First-principles data

amorphous HfO$_2$ with a surface fluorine density of 6.7 nm⁻², Mo atom (bonded to 6 F, and to O of the surface) of intact adsorbed MoF6, coverage 0.84 per nm²; r²SCAN+rVV10 (remark: one small patch, and a learned potential made the glass; the surface is metastable, as it has a lower form; a bond of the surface opens); length of the shortest molybdenum–fluorine bond: 1.83 Å; maximum bond distance r$_{max}$(Mo–F): 2.10 Å; adsorbate–substrate bond distance d(Mo–O): 1.77 Å; vertical offset Δz from the highest non-H atom of the pre-adsorption surface: -0.8 Å
bare InP(110), Mo atom (bonded to 6 F, and to P of the surface) of intact adsorbed MoF6, coverage 0.68 per nm²; r²SCAN+rVV10; length of the shortest molybdenum–fluorine bond: 1.85 Å; maximum bond distance r$_{max}$(Mo–F): 1.96 Å; adsorbate–substrate bond distance d(Mo–P): 2.72 Å; vertical offset Δz from the highest non-H atom of the pre-adsorption surface: 1.9 Å